Computed values

crystal; space group; method; remark; magnetic moment per atom [Bohr magnetons per atom]
RhPdSi; F-43m; r2SCAN meta-GGA; -; 0.00
AgCuZnSiS4; I-4; HSEsol; -; 0.00
Na12Ag3InCl16; Im-3m; r2SCAN+rVV10; -; 0.00
CuVMo3S8; P21/c; r2SCAN meta-GGA; -; 0.00
TlNd4Te3; I4/mmm; r2SCAN+rVV10; 4f moments left out; 0.00
SrIr2BeB; P4/mmm; r2SCAN meta-GGA; -; 0.00
NiCo3Sn6Te6; R-3; r2SCAN meta-GGA; -; 0.06
GdCuHg16Be2Se20; P-4; r2SCAN+rVV10; the magnetic order is undecided; 0.17
Ti11IrO24; C2; r2SCAN+U; the magnetic order is undecided; 0.03
LaGdAl2O6; R32; r2SCAN meta-GGA; the magnetic order is undecided; 0.70
Ni4MnGe3O12; R-3; r2SCAN+U; -; 0.25
W(AsO3)(AsO4); C2; r2SCAN+U; -; 0.00
HgZn37MnPtTe40; Pm; r2SCAN+rVV10; the magnetic order is undecided; 0.05
HfSb; Cmcm; r2SCAN meta-GGA; the magnetic order is undecided; 0.00
Fe9GaGe2; I4/mmm; r2SCAN meta-GGA; -; 1.90
Mo2O5(SO4); P-1; HSE06+D3; -; 0.00
orthorhombic antimony triselenide; -; r2SCAN+rVV10; -; 0.00
Ta4Ni2Pt3; Cmmm; r2SCAN meta-GGA; -; 0.00
RaCd26S27; Fm-3m; r2SCANh; -; 0.00
LaNb2O6; Pmma; r2SCANh; -; 0.06
Y6Mg3O2N2H2Se6; P-1; r2SCAN meta-GGA; -; 0.00
Na4Au2Se; I4/mmm; r2SCAN+rVV10; -; 0.00
Mg4ScHf3N8; P-4m2; r2SCAN meta-GGA; -; 0.00
Pb4Zr3TiO12; Pm; r2SCAN meta-GGA; -; 0.00
Hf2In2C; P6_3/mmc; r2SCAN meta-GGA; -; 0.00
Ge5Se6; C2/m; r2SCAN+rVV10; -; 0.00
InN; F-43m; r2SCAN+rVV10; -; 0.00
Ti25Pd27Sn26; R3; r2SCAN meta-GGA; -; 0.00
K2Ca4Si8O21; P-1; r2SCAN meta-GGA; -; 0.00
Hf4ReOs3; Im-3m; r2SCAN meta-GGA; -; 0.00
Bi3NbMoO8Cl4; P2_1/m; r2SCAN+rVV10; -; 0.00
Re2N; P6_3/mmc; r2SCAN meta-GGA; -; 0.00